| Formula | Symmetry | System | Theory | Remark | Result |
|---|---|---|---|---|---|
| InGaZnO$_{4}$ (amorphous, quench rate = 270 K/ps) | - | O atom (bonded to 1 In and 2 Ga; 3.34 Å from the defect) at interstitial H (charge -1; as a hydroxyl; nearest metals Ga at 2.3 Å, Ga at 2.3 Å, Zn at 2.4 Å, Zn at 2.5 Å and In at 3.2 Å) | HSE06 on r²SCAN geometries | such values missed their lab check; a learned potential made the glass; metals trap two of the electrons, and in HSE06 such forms are almost never as stable as charge +1; includes a lasting rearrangement of the glass | nuclear quadrupole coupling constant C_Q of ¹⁷O 5.68 MHz |
| gas-phase reaction LaCp2Ph → LaCp2 + Ph | - | - | ωB97M(2)//PBE0-D3(BJ) | not checked against measurements | BDE at 298 K 331.7 kJ mol⁻¹ |
| ionizing collision of an electron with a free BrF$_{2}$ molecule producing BrF + F⁺ + 2e | - | - | ωB97M-V//ωB97X-D3(BJ) | not checked against measurements | thermodynamic threshold energy at 0 K 18.70 eV |
| Mo$_{2}$N (dimolybdenum nitride) | #141 | Si interstitial defect | r2SCAN | - | Si Bader charge -0.12 e; Si magnetic moment 0.0 Bohr magnetons; V$_{rel}$ 17.5 Å³; minimum Si-Mo distance 2.26 Å; minimum Si-N distance 2.86 Å |
| InMe3 adsorbed on bare Si(100), with buckled dimers (p(2×2)) | - | coverage 0.85 per nm², reacted: split into InCH3 (on Si) and 2 × CH3 (on Si), 2 In-C bonds opened | HSE06-D3//r²SCAN+rVV10 | the same calculation in r2SCAN+rVV10 missed its lab check; other products may be lower | energy of reactive adsorption from the gas phase, negative for exothermic adsorption -5.09 eV |
| reaction AlH3(N(CH3)3)* → AlH3* + N(CH3)3* on Al-terminated θ-CuAl2(001) precovered with 8.2 Cl per nm² | - | 1.46 nm² cell | harmonic transition-state theory on rev-vdW-DF2 | this method missed its lab check on clean surfaces' barriers; the surface itself rearranges; any barrier to entering the layer is left out; no saddle, and the path may rise further; may be too fast, as any rise to the separated fragments isn't counted | log₁₀ of the reaction probability per gas-surface collision at 300 °C, without blocking by the layer 0.0 |
| Al at the Σ17 (410)[001] symmetric tilt grain boundary in fcc Cu | - | substituting for Cu 1.1 Å from the boundary plane, one solute atom per 0.79 nm² | r2SCAN | this method missed its lab check | ΔE$_{seg}$ (bulk Cu substitutional reference, negative = exothermic segregation) 0.04 eV |
| reaction of adsorbed AlH(CH$_{3}$)$_{2}$Cl with adsorbed TiCl$_{3}$ to give adsorbed Ti(CH$_{3}$)Cl$_{3}$ and adsorbed AlH(CH$_{3}$)Cl on Al-terminated γ-TiAl(110) | - | - | harmonic transition-state theory on rev-vdW-DF2 | this method missed its lab check on barriers; a bond is so stretched that an adsorbate may be little more than its pieces | log₁₀(k$_{1}$/s⁻¹), forward step, per site with θ = 1 for each adsorbed reactant, T = 200 °C 5.5; log₁₀(k$_{1}$/s⁻¹), forward step, per site with θ = 1 for each adsorbed reactant, T = 300 °C 6.7; log₁₀(k$_{1}$/s⁻¹), forward step, per site with θ = 1 for each adsorbed reactant, T = 400 °C 7.5 |
| rutile tin(IV) oxide | #136 | Al-for-Sn substitution, charge 0, spin 1/2, about C2v symmetry, nucleus: Sn with 6 O at 2.06 to 2.09 Å, 4.86 Å from the atom with the most spin, mean of 4 alike | r²SCAN on HSE06 geometries | - | spin-up minus spin-down electron count in the atom's Voronoi cell 0.000 electrons |
| cyclo[C(C)CHCHCHCH]_ads → cyclo[C(C)CCHCHCH]_ads + H_ads at the iridium (111) surface | - | - | harmonic transition-state theory on r²SCAN+rVV10//rev-vdW-DF2 | the same calculation in rev-vdW-DF2 missed its lab check on barriers | log10 of the forward rate constant in s⁻¹ at 200 °C 4.2; log10 of the forward rate constant in s⁻¹ at 300 °C 5.9; log10 of the forward rate constant in s⁻¹ at 400 °C 7.1; lg(k$_{rev}$/s⁻¹) at 300 °C, site-normalised, unit coverages 7.1 |
| CH3OH adsorbed on N/Ti-terminated TiN(100) | - | - | r²SCAN+rVV10//rev-vdW-DF2 | the same calculation in rev-vdW-DF2 missed its lab check | E$_{ad}$ (negative = bound) -0.84 eV; formation energy relative to CH$_{4}$(g), H$_{2}$O(g) and H$_{2}$(g) 0.44 eV |
| gas-phase dissociative electron attachment e⁻ + AlCl2(NMe3) → AlCl2⁻ + NMe3 | - | - | r²SCAN-D4//ωB97X-D3(BJ) | not checked against measurements | thermodynamic threshold energy at 0 K -0.67 eV |
| non-crystalline SiBCN with 8 atom % H (represented by Si$_{28}$B$_{24}$N$_{54}$C$_{8}$H$_{10}$) | - | reaction B-N + H2 → B-H + H-N of one molecule with one B-N bond, at one 1.44 Å bond picked for a low product, with the attacked B bonded to 2 N and 1 C, and the leaving N to 1 H and 2 B at angles of 104° and 114° to the bond, before the molecule comes | r²SCAN+rVV10 | the glass is a bond-switching model | net Bader charge of the boron atom under attack 2.16 e; net Bader charge on the departing N -2.00 e |
| Ru(0001), with a quarter layer of O in hcp hollows (2×2) | - | N atom (in C4H12N2Si; bonded to 2 C and Si) of reacted SiH2(NMe2)2 (split into C4H12N2Si (on O and Ru) and 2 × H (on Ru)), coverage 0.99 per nm² | PBEsol ΔSCF on r²SCAN+rVV10 geometries | not checked against measurements; other products may be lower | core-level N 1s binding-energy shift (relative to N bonded to 2 C and Si in gaseous SiH2(NMe2)2, after adding the adsorbate-free surface's work function) -0.66 eV |
| O vacancy near the amorphous Al$_{2}$O$_{3}$/amorphous InGa$_{3}$Zn$_{2}$O$_{8}$ interface | - | 5.1 Å into the amorphous Al2O3 from interface 2, total charge 0, reaction: the O vacancy + H2 → 2 H on its cations | r²SCAN+rVV10 + transition-state theory with a kT/h prefactor | one path at one site in one model; not checked against measurements | log10 of the ZPE-corrected reverse rate constant in s⁻¹ at 125 °C -7.4; log10 of the ZPE-corrected reverse rate constant in s⁻¹ at 400 °C 1.1 |
| F loss from SiClF* to give SiCl* and F* on the Si-terminated (111) facet of C54-type TiSi$_{2}$ already carrying 17.6 Si adatoms per nm² | - | 1.36 nm² cell | optB88-vdW//rev-vdW-DF2 | the same calculation in rev-vdW-DF2 missed its lab check on clean surfaces' barriers; the surface itself rearranges; the layer rearranges into a lower form than its reference; the layer has a lower arrangement that the search missed; the search may have missed a lower arrangement of the layer | barrier height from the adsorbed reactant to the transition state 1.15 eV |